Simulation summary

| Formula | Space group | Case | Method | Remark | Result |
|---|---|---|---|---|---|
| FeCoB$_2$ | Pmc2$_1$, #26 | - | r2SCAN | - | near-Fermi-level density of states (DOS, window half-width ≈ 0.2 eV) 0.353 states/eV per atom; spin polarisation in the vicinity of the Fermi level -48.70 %; maximum spin magnetic moment on a single atom 1.476 μB |
| B20 CrGe | P213 | - | HSE06 | doubtful: the cell isn't fully relaxed | near-Fermi-level density of states (DOS, window half-width ≈ 0.2 eV) 0.236 states/eV per atom; spin polarisation in the vicinity of the Fermi level -56.83 %; maximum spin magnetic moment on a single atom 3.136 μB |
| ordered W$_{0.6}$Mo$_{0.4}$N | Cm, #8 | (001)-plane biaxial strain: +0.5% | r2SCAN | - | near-Fermi-level density of states (DOS, window half-width ≈ 0.2 eV) 0.517 states/eV per atom; strain energy 0.917 meV per atom; average in-plane stress (tensile positive) 3.141 GPa |
| LaHg2Zn | Fm-3m | - | r2SCAN | doubtful | near-Fermi-level density of states (DOS, window half-width ≈ 0.2 eV) 0.360 states/eV per atom; average band velocity magnitude at E$_F$ 9.951 10⁵ m/s |
| Ba$_2$ScN$_4$ | I4/mmm, #139 | same cell size and shape as Ba$_2$ScO$_4$ | BLYP | - | near-Fermi-level density of states (DOS, window half-width ≈ 0.2 eV) 0.980 states/eV per atom |
| Y4PdGa3 | Imm2 | - | LDA | - | near-Fermi-level density of states (DOS, window half-width ≈ 0.2 eV) 0.803 states/eV per atom |
| CsPtF$_6$ | R$\bar{3}$m, #166 | -3% axial strain along [1$\bar{1}$00] at fixed cross-section | WC | doubtful: a control may not isolate what it is meant to, or may not be quite as described | near-Fermi-level density of states (DOS, window half-width ≈ 0.2 eV) 1.520 states/eV per atom |
| AgTl$_5$ | P4/mmm, #123 | - | WC | - | near-Fermi-level density of states (DOS, window half-width ≈ 0.2 eV) 0.497 states/eV per atom |
| Ti$_3$Ru$_5$Al$_2$ | P4/mmm, #123 | same cell size and shape as Ti$_3$Co$_5$Al$_2$ | r2SCAN | doubtful | near-Fermi-level density of states (DOS, window half-width ≈ 0.2 eV) 0.376 states/eV per atom |
| Zr$_4$HfSiN$_2$ | P$\bar{6}$m2, #187 | (0001)-plane biaxial strain: -1.2% | HSE06 | - | near-Fermi-level density of states (DOS, window half-width ≈ 0.2 eV) 0.478 states/eV per atom |
| Ti$_3$Se | Cmcm, #63 | - | HSE06 | - | near-Fermi-level density of states (DOS, window half-width ≈ 0.2 eV) 0.379 states/eV per atom |
| Y$_2$Ni$_4$In$_3$ | P$\bar{3}$m1, #164 | - | HSEsol | - | near-Fermi-level density of states (DOS, window half-width ≈ 0.2 eV) 0.376 states/eV per atom |
| Co$_3$Pt$_2$Cu | C2/m, #12 | -2.25% biaxial strain in (001), no Poisson relaxation | r2SCAN | - | near-Fermi-level density of states (DOS, window half-width ≈ 0.2 eV) 0.627 states/eV per atom; spin polarisation in the vicinity of the Fermi level -56.01 %; maximum spin magnetic moment on a single atom 1.989 μB; strain energy 22.35 meV per atom; average in-plane stress (tensile positive) -13.14 GPa |
| ordered Hf$_{0.75}$Zr$_{0.25}$Cu | P4/mmm, #123 | - | HLE17 | - | near-Fermi-level density of states (DOS, window half-width ≈ 0.2 eV) 0.868 states/eV per atom; spin polarisation in the vicinity of the Fermi level -15.27 % |
| Cd$_2$Au$_2$AsSb | P3m1, #156 | - | PBEsol | - | near-Fermi-level density of states (DOS, window half-width ≈ 0.2 eV) 0.329 states/eV per atom |
| Ti$_2$BAs | Cmcm, #63 | same cell size and shape as Zr$_2$BAs | r²SCAN+SOC | - | near-Fermi-level density of states (DOS, window half-width ≈ 0.2 eV) 0.518 states/eV per atom |